{"compound": "EtOH adsorbed on α-cristobalite SiO2(101) with 4.9 single silanols per nm²", "system": "coverage 0.61 per nm², intact", "method": "rev-vdW-DF2//r2SCAN+rVV10", "remark": "the same calculation in r2SCAN+rVV10 missed its lab check", "E_ad (negative values indicate attraction to the surface) [eV]": -0.82}
{"compound": "H2/β-Ga2O3(010) (clean surface)", "system": "not dissociated, surface concentration 0.73E14 cm-2", "method": "ωB97M-V//r2SCAN+rVV10", "remark": "the surface is metastable, as it has a lower form; at best metastable, as a reacted form is lower in r2SCAN+rVV10", "E_ad (negative values indicate attraction to the surface) [eV]": -0.25}
{"compound": "Ta(NtBu)(NEt2)3 adsorbed on a free monolayer of MoS2", "system": "not dissociated, surface concentration 0.72E14 cm-2", "method": "rev-vdW-DF2//r2SCAN+rVV10", "remark": "not checked against measurements", "E_ad (negative values indicate attraction to the surface) [eV]": -0.99}
{"compound": "N2H4* on Cl-precovered Mo(110), 5.3 Cl nm⁻²", "system": "A = 1.12 nm²", "method": "RPBE//rev-vdW-DF2", "remark": "the same calculation in rev-vdW-DF2 missed its lab check on clean surfaces", "adsorption energy, with more negative values meaning stronger binding [eV]": -0.38, "adsorption energy penalty vs. the clean surface (positive = weaker binding) [eV]": 0.53}
{"compound": "AlMe2Cl adsorbed on fluorinated monoclinic ZrO2(-111), with 18.0 F per nm²", "system": "coverage 0.75 per nm², intact", "method": "RPBE-D3//r2SCAN+rVV10", "remark": "not checked against measurements; counts from the monomer, though the vapour can be largely dimers; the surface is metastable, as it has a lower form; at best metastable, as a reacted form is lower in r2SCAN+rVV10; a bond of the surface opens", "E_ad (negative values indicate attraction to the surface) [eV]": -0.98}
{"compound": "SO2 adsorbed on the hydroxylated monoclinic HfO2 (-111) surface (2.3 terminal OH/nm² and 2.3 bridging OH/nm²)", "system": "not dissociated, surface concentration 0.76E14 cm-2", "method": "rev-vdW-DF2//r2SCAN+rVV10", "remark": "not checked against measurements", "E_ad (negative values indicate attraction to the surface) [eV]": -1.29}
{"compound": "CO–ScSi(010) adsorption system (scandium/silicon surface termination, Miller indices in the c < a < b setting)", "method": "rev-vdW-DF2", "remark": "this method missed its lab check; the program warned about an electronic state", "adsorption energy, with more negative values meaning stronger binding [eV]": -1.67, "ΔE_f (vs. CH4(g), H2O(g), H2(g)) [eV]": 1.08}
{"compound": "InCl3 on the 2×1 Si(100) surface, each dimer half OH- and half H-terminated, with the OH ends all on one side of the row", "system": "not dissociated, surface concentration 0.85E14 cm-2", "method": "r2SCAN+rVV10", "remark": "not checked against measurements; counts from the monomer, though the vapour can be largely dimers", "E_ad (negative values indicate attraction to the surface) [eV]": -1.49}
{"compound": "AlEt3 adsorbed on bare Ru(0001)", "system": "not dissociated, surface concentration 0.99E14 cm-2", "method": "r2SCAN+rVV10", "remark": "this method missed its lab check; partly dissociated, with a bond stretched by over 18%; counts from the monomer, though the vapour can be largely dimers", "E_ad (negative values indicate attraction to the surface) [eV]": -2.96}
{"compound": "AlCl3 on hydroxylated wurtzite ZnO (10-10) with 3.0 on-top OH, 3.0 bridging OH and 3.0 co-adsorbed H2O molecules per nm²", "system": "not dissociated, surface concentration 0.75E14 cm-2", "method": "HSE06-D3//r2SCAN+rVV10", "remark": "not checked against measurements; counts from the monomer, though the vapour can be largely dimers; a bond of the surface opens", "E_ad (negative values indicate attraction to the surface) [eV]": -2.74}
{"compound": "MeCHO adsorbed on amorphous Si3N4 with 4.3 NH2 and 4.3 NH per nm²", "system": "coverage 0.86 per nm², intact", "method": "HSE06-D3//r2SCAN+rVV10", "remark": "not checked against measurements; one small patch, and a learned potential made the glass; the surface is metastable, as it has a lower form; at best metastable, as a reacted form is lower in r2SCAN+rVV10", "E_ad (negative values indicate attraction to the surface) [eV]": -0.79}
{"compound": "adsorbed SbBr3 on hydroxylated alpha-Al2O3(0001), 15.3 bridging OH/nm²", "system": "not dissociated, surface concentration 0.73E14 cm-2", "method": "RPBE-D3//r2SCAN+rVV10", "remark": "not checked against measurements", "E_ad (negative values indicate attraction to the surface) [eV]": -1.24}
{"compound": "CpH adsorbed on Ir(111), with a quarter layer of O in fcc hollows (2×2)", "system": "not dissociated, surface concentration 0.98E14 cm-2", "method": "rev-vdW-DF2", "remark": "not checked against measurements; a bond of the surface opens", "E_ad (negative values indicate attraction to the surface) [eV]": -1.68}
{"compound": "Cu(hfac)(cod) adsorbed on Al-terminated θ-CuAl2(001)", "system": "cod: 1,5-cyclooctadiene, hfac: hexafluoroacetylacetonate", "method": "RPBE//rev-vdW-DF2", "remark": "the same calculation in rev-vdW-DF2 missed its lab check; a bond is so stretched that an adsorbate may be little more than its pieces; some starts fell apart, so it may be short-lived", "adsorption energy, with more negative values meaning stronger binding [eV]": -0.78, "ΔE_f (vs. Cu(s), CH4(g), H2O(g), HF(g), H2(g)) [eV]": 20.11}
{"compound": "H2 on the (111) face of fluorinated bixbyite In2O3 with 10.1 F/nm²", "system": "not dissociated, surface concentration 0.56E14 cm-2", "method": "rev-vdW-DF2//r2SCAN+rVV10", "remark": "not checked against measurements; one of several forms of this termination", "E_ad (negative values indicate attraction to the surface) [eV]": -0.12}
{"compound": "AlCl3 adsorbed on single-layer WSe2 without a substrate", "system": "not dissociated, surface concentration 0.66E14 cm-2", "method": "r2SCAN+rVV10", "remark": "not checked against measurements; counts from the monomer, though the vapour can be largely dimers", "E_ad (negative values indicate attraction to the surface) [eV]": -0.76}
{"compound": "HfF4 on an initially clean (110) surface of RuO2", "system": "not dissociated, surface concentration 0.85E14 cm-2", "method": "rev-vdW-DF2", "remark": "the same calculation in r2SCAN+rVV10 missed its lab check", "E_ad (negative values indicate attraction to the surface) [eV]": -2.34}
{"compound": "N,N'-diisopropyl-N'',N''-dimethylguanidine adsorbed on bare Cu(111)", "system": "not dissociated, surface concentration 0.67E14 cm-2", "method": "r2SCAN+rVV10", "remark": "this method missed its lab check", "E_ad (negative values indicate attraction to the surface) [eV]": -1.44}
{"compound": "CO* on Si-terminated tetragonal MoSi2(112) precovered with 15.7 Si*/nm²", "system": "A = 1.65 nm²", "method": "r2SCAN+rVV10//rev-vdW-DF2", "remark": "the same calculation in rev-vdW-DF2 missed its lab check on clean surfaces; the surface itself rearranges; the layer rearranges into a lower form than its reference; the search may have missed a lower arrangement of the layer; the layer is metastable", "adsorption energy, with more negative values meaning stronger binding [eV]": -1.00}
{"compound": "HF on unpassivated, bare Ta(110)", "system": "not dissociated, surface concentration 0.81E14 cm-2", "method": "RPA@PBEsol//r2SCAN+rVV10", "remark": "not checked against measurements; at best metastable, as a reacted form is lower in r2SCAN+rVV10", "E_ad (negative values indicate attraction to the surface) [eV]": -0.08}
{"compound": "N2 adsorbed on H-terminated Ge(100)-(2×1) with one H per dimer atom", "system": "not dissociated, surface concentration 0.78E14 cm-2", "method": "r2SCAN+rVV10", "remark": "not checked against measurements", "E_ad (negative values indicate attraction to the surface) [eV]": -0.12}
{"compound": "atomic F adsorbed on a free sheet of graphene", "system": "0.77/nm² coverage", "method": "r2SCAN+rVV10", "remark": "not checked against measurements", "E_ad (negative values indicate attraction to the surface) [eV]": -1.52, "ΔE_ads relative to ½ F2(g) [eV]": -0.65}